DFT results

r²SCAN gives a (0 0 1) slab of CrZr₂VN₄ [Imma] an E_surf of 1.37 J m⁻².
r²SCAN predicts that a (0 0 1) slab of Nb₃ReAu₂ [P2/m] has a r2SCAN E_ads(H₂O, molecular) of -0.26 eV.
r²SCAN gives CsK₂Nb₃O₉ [P4mm] a theoretical density of 4.61 g/cc and a cohesive energy per atom of 5.87 eV/atom.
r²SCAN gives the (210) surface of BaMgH3Br [Pnma] an E_surf of 0.33 J m⁻².
r²SCAN, harmonic predicts that CsCuZrSe₃ [Cmcm] has a softest optical mode frequency at the Γ point (r2SCAN, negative for an unstable mode) of 17 cm-1, a r2SCAN frequency of the highest-lying Γ phonon before the LO-TO correction of 230 cm-1, a lowest r2SCAN phonon frequency at zone-boundary points q = G/2 (negative if imaginary) of 1 cm-1, a frequency of the leading phonon instability in r²SCAN (negative, 0 if no mode is unstable) of 0 cm-1, a highest phonon frequency calculated with r2SCAN of 245 cm-1 and a r²SCAN mean phonon frequency of 125 cm-1.
r²SCAN predicts that U₃Hf₄P₈ [R3̄m] has a max. atomic moment of 1.97 μ_B, a saturation magnetisation μ_0M_s of 0.25 T, a magnitude of the spin polarisation of the Fermi-level density of states of 46 % and a min(E_non-FM) − EFM of 11 meV per magnetic atom.
r²SCAN+D4 predicts that (C16H17ONSe)(C16H17O2N) [P1] has a shear modulus of 5 GPa and a Young's modulus of elasticity of 12 GPa.
r²SCAN gives a (0 0 1) slab of AgScHfSe₄ [Pm] (remark: may be polar) an E_surf of 0.41 J m⁻².
r²SCAN+rVV10 predicts that NaBa₂LaPt₂Zn₂C₁₂ [P3̄m1] has a shear modulus of 59 GPa and a Young's modulus of elasticity of 150 GPa.
PBEsol predicts that Hf₅Si₃N [P6₃/mcm] has a theoretical density of 11.50 g/cc, a formation energy with respect to competing phases of -21 meV per atom and a N(EF) of 0.31 per eV per atom.
r²SCAN gives NbRhPd₂ [I4/mmm] a net magnetization of 0.00 Bohr magnetons per atom.
r²SCAN predicts that Y₄C₅ [Pbam] has a theoretical density of 4.77 g/cc, a formation energy with respect to competing phases of 0 meV per atom, a cohesive energy per atom of 6.53 eV/atom and a N(EF) of 0.35 per eV per atom.